Calculated properties

clean RuAl(110) surface, surface Al atom (bonded to 6 Ru and 3 Al, and to S of the adsorbate; level with the adsorbate-free surface's top heavy atom) beside intact adsorbed COS, coverage 1.00 per nm² / r2SCAN+rVV10 (remark: at best metastable, as a reacted form is lower) / shortest Al–Ru bond length: 2.52 Å / longest Al-Ru bond distance: 2.66 Å / minimum Al–Al bond length: 2.89 Å / longest Al-Al bond distance: 2.98 Å / Al(surface)-S(adsorbate) bond distance: 2.45 Å